Computed values

At the r²SCAN+rVV10 level, a surface Mo atom (bonded to 2 O and 10 Mo, and to O of the adsorbate; 1.1 Å below the adsorbate-free surface's top heavy atom) beside the adsorbed product of the step MeOH → OMe* + H* (MeOH dissociates at a bond to H) on Mo(110)-(2×1) with 0.5 ML of O in threefold hollow sites (coverage 0.89 per nm²) (remark: the product may have lower forms) shows a shortest Mo-O bond distance of 2.04 Å, a longest Mo–O bond length of 2.07 Å, a shortest Mo-Mo bond distance of 2.68 Å, a max. Mo-Mo bond distance of 3.16 Å and a d(Mo–O_ads) of 2.19 Å.

According to r²SCAN+rVV10, a Mo atom (in Cl2H2MoO2; bonded to 2 O and 2 Cl, and to O of the surface) of the adsorbed product of the step O-MoCl3(OH)* + H2O → O-MoCl2(OH)2* + HCl (earlier: MoCl5 binds at O-H and loses Cl as HCl, then H2O replaces the grafted group's Cl with OH, releasing HCl) on α-cristobalite SiO2 (101) with silanol number α_OH = 4.9 nm⁻² (single silanols) (coverage 0.61 per nm²) (remark: the product may have lower forms) has a shortest Mo-O bond distance of 1.86 Å, a longest Mo–O bond length of 1.88 Å, a shortest Mo-Cl bond distance of 2.27 Å, a longest Mo–Cl bond length of 2.43 Å, an adsorbate–surface Mo–O bond length of 1.81 Å and a height above the topmost non-hydrogen atom of the adsorbate-free surface of 1.3 Å.

According to r²SCAN+rVV10, a Mo atom (in ClMoO2; bonded to 2 O and Cl, and to 2 O of the surface) of the adsorbed product of the step O-H* + MoO2Cl2 → O-MoO2Cl* + HCl on hydroxylated monoclinic HfO2(-111) surface (2.3 terminal OH/nm², 2.3 bridging OH/nm²) (coverage 0.76 per nm²) (remark: the product may have lower forms) has a shortest Mo-O bond distance of 1.75 Å, a longest Mo–O bond length of 1.77 Å, a bonded Mo–Cl distance of 2.27 Å, a shortest Mo–O bond length to the surface of 1.78 Å, a max. Mo-O bond length (adsorbate-substrate) of 2.16 Å and a height above the topmost non-hydrogen atom of the adsorbate-free surface of 0.7 Å.